DFT results

| crystal | symmetry | system | method | remark | result | experiment |
|---|---|---|---|---|---|---|
| potassium tantalum niobium oxide (K3TaNb2O9) | Cmmm | uniaxial strain ε = +0.5% along [010] | PBEsol | doubtful | orientationally averaged effective hole mass (harmonic average) 1.448 m0 | - |
| H6 Na3 O7 V1 | R3 | - | PBE | doubtful | orientationally averaged effective hole mass (harmonic average) 7.180 m0 | - |
| gallium aluminum antimonide (GaAl2Sb3) | I-4m2 | - | PBEsol | - | orientationally averaged effective hole mass (harmonic average) 0.120 m0 | - |
| zinc blende BP | F-43m | - | r2SCAN | - | orientationally averaged effective hole mass (harmonic average) 0.265 m0 | - |
| elpasolite Cs2NaBiF6 | Fm-3m | - | PBE | doubtful | orientationally averaged effective hole mass (harmonic average) 5.604 m0 | - |
| cesium lithium molybdenum selenide (CsLiMoSe4) | F-43m | - | RPBE | doubtful | orientationally averaged effective hole mass (harmonic average) 1.164 m0 | - |
| Bi1 Sb1 Sn1 Te4 | - | 2D sheet, uniaxial ΔL/L0 = +1% along the in-plane direction orthogonal to a shortest lattice vector | PBEsol | - | orientationally averaged effective hole mass (harmonic average) 0.715 m0 | - |
| ordered Mg1.5Zn1.5WN4 | Pm | (001)-plane biaxial strain: +1.5% | PBE | - | orientationally averaged effective hole mass (harmonic average) 1.353 m0 | - |
| ordered Ge0.5Si2.5N4 | R-3m | - | r2SCAN | doubtful | orientationally averaged effective hole mass (harmonic average) 0.998 m0 | - |
| SnPbHf2O6 | Amm2 | - | PBE | - | orientationally averaged effective hole mass (harmonic average) 0.627 m0 | - |
| SnSi4C5 | Imm2 | +1% biaxial strain in the (001) plane, other dimensions held | GFN1-xTB (tight binding) | doubtful | orientationally averaged effective hole mass (harmonic average) 0.821 m0 | - |
| B6 N5 P1 | Cm | - | PBE | - | orientationally averaged effective hole mass (harmonic average) 0.343 m0 | - |
| Au2 Bi1 Sb1 Se4 | Cc | - | PBE+D4 | - | orientationally averaged effective hole mass (harmonic average) 1.522 m0 | - |
| barium lead titanium oxide (BaPbTi2O6) | Amm2 | at 9 GPa | GLLB-SC | doubtful | orientationally averaged effective hole mass (harmonic average) 0.951 m0 | - |
| C2 Hf1 Si1 | P3m1 | uniaxial strain ε = -1% along [0001] | AM05 | - | orientationally averaged effective hole mass (harmonic average) 1.415 m0; elastic strain energy 0.573 meV/atom; σ (uniaxial, tension positive) -1.361 GPa | - |
| As1 Fe1 S1 | P21/c | [100]–[010] shear strain: +2.25% | WC | doubtful | orientationally averaged effective hole mass (harmonic average) 2.181 m0 | - |
| matlockite-type SrFCl | - | (001)-plane biaxial strain: +2.4% | r2SCAN | doubtful | orientationally averaged effective hole mass (harmonic average) 1.624 m0 | - |
| Ga2AlAs3 | P-4m2 | - | PBEsol | - | orientationally averaged effective hole mass (harmonic average) 0.124 m0 | - |
| CaLa2Te4 | I-42d | - | PBEsol | doubtful | orientationally averaged effective hole mass (harmonic average) 0.589 m0 | - |
| tungsten selenide (WSe3) | Pbca | - | r²SCAN+rVV10 | doubtful: it relaxed to a cell whose proportions differ from the given one's by over 8% | orientationally averaged effective hole mass (harmonic average) 0.581 m0 | - |
| C1 Si1 | P63/mmc | - | optB86b-vdW | - | orientationally averaged effective hole mass (harmonic average) 0.658 m0 | C1 Si1 (phase not stated): hole mass = 1 m_e (mean value) |
| ordered Sc0.5Ga0.125Al0.375N | Pm | - | PBEsol | - | orientationally averaged effective hole mass (harmonic average) 0.329 m0 | - |
| Y2Sc3InN6 | Cm | - | LDA | - | orientationally averaged effective hole mass (harmonic average) 0.390 m0 | - |
| ordered In0.5Al0.5N | Pna21 | uniaxial strain ε = +2% along [010] | LDA | - | orientationally averaged effective hole mass (harmonic average) 0.507 m0 | - |